Calculated properties

Compound  Space group  Theory  Remark  Top optical phonon [cm⁻¹]
LuP₃O₉  #9  DFT (r2SCAN)  without LO-TO splitting  1329
InIrSe<sub>3</sub>  R-3  r2SCAN+rVV10  without LO-TO splitting  227
lacunar spinel GaTi<sub>4</sub>S<sub>8</sub>  -  DFT (r2SCAN)  has imaginary modes; without LO-TO splitting  390
SrTiGeO<sub>5</sub>  C2/c  DFT (r2SCAN)  has imaginary modes; without LO-TO splitting  867
Sr<sub>2</sub>Ni<sub>2</sub>ZrS<sub>5</sub>  C2/m  DFT (r2SCAN)  without LO-TO splitting  339
BaPt(AsO<sub>4</sub>)<sub>2</sub>  C2/m  DFT (r2SCAN)  without LO-TO splitting  913
BaSr<sub>2</sub>WO<sub>6</sub>  P2<sub>1</sub>/c  DFT (r2SCAN)  has imaginary modes; without LO-TO splitting  785
ordered CuIn<sub>0.5</sub>Al<sub>0.5</sub>Te<sub>2</sub>  I-42m  r2SCAN+rVV10  without LO-TO splitting  332
MnFeTi<sub>2</sub>O<sub>6</sub>  P1  PBEsol+U  without LO-TO splitting  675
Na<sub>3</sub>LiZnTeO<sub>6</sub>  C2  DFT (r2SCAN)  without LO-TO splitting  655
Sr<sub>2</sub>SnSe<sub>3</sub>  Immm  r2SCAN+rVV10  has imaginary modes; without LO-TO splitting  164
SbSI  Pnma  r2SCAN+rVV10  has imaginary modes; without LO-TO splitting  320
BiInS2  R-3m  r2SCAN+rVV10  without LO-TO splitting  212
C10H8AgN3O2  P2/c  r2SCAN+rVV10  has imaginary modes; without LO-TO splitting  3184
PtSnSe  P2<sub>1</sub>3  DFT (r2SCAN)  without LO-TO splitting  207
SrMg<sub>2</sub>N<sub>2</sub>  P-3m1  DFT (r2SCAN)  without LO-TO splitting  509
AgMgP<sub>2</sub>O<sub>7</sub>  C2  DFT (r2SCAN)  without LO-TO splitting  1184
La<sub>3</sub>Pt<sub>3</sub>Bi<sub>4</sub>  I-43d  r2SCAN+rVV10  without LO-TO splitting  132
Cu<sub>2</sub>HgSnSe<sub>2</sub>S<sub>2</sub>  C2  DFT (r2SCAN)  without LO-TO splitting  322
SrZn(SO4)2  R-3  DFT (r2SCAN)  without LO-TO splitting  1171
KNaCdO<sub>2</sub>  C2/c  DFT (r2SCAN)  without LO-TO splitting  477
InSe<sub>2</sub>O<sub>5</sub>F  C222<sub>1</sub>  DFT (r2SCAN)  without LO-TO splitting  899
ordered Mg<sub>0.5</sub>Zn<sub>0.5</sub>Te  Cm  r2SCAN+rVV10  without LO-TO splitting  280
SmPO<sub>4</sub>  P6<sub>4</sub>22  DFT (r2SCAN)  without LO-TO splitting  1115
Cs<sub>2</sub>Te<sub>2</sub>  Pbam  r2SCAN+rVV10  without LO-TO splitting  174
GePO₃F  P2₁/c, no. 14  r2SCAN+rVV10  without LO-TO splitting  1205
AgMgCo<sub>2</sub>F<sub>8</sub>  Amm2  r2SCAN+U  without LO-TO splitting  484
monoclinic SrBiO<sub>3</sub>  -  DFT (r2SCAN)  without LO-TO splitting  559
Y<sub>3</sub>AuS<sub>6</sub>  P-1  DFT (r2SCAN)  without LO-TO splitting  356
CaAg<sub>2</sub>  Imma  DFT (r2SCAN)  without LO-TO splitting  189
LaSeCl  Pnma  r2SCAN+rVV10  without LO-TO splitting  240
SrFe<sub>2</sub>(P<sub>2</sub>O<sub>7</sub>)<sub>2</sub>  P-1  r2SCAN+U  without LO-TO splitting  1234